First-principles data

Calculations on vacancy-trapped sulfur in W (space group #229) (sulfur with 9 W in its first coordination shell) with DFT-r2SCAN yield a closest S-W contact of 2.49 Å and a distance from S to the nearest ideal W lattice site (vacant) of 0.48 Å.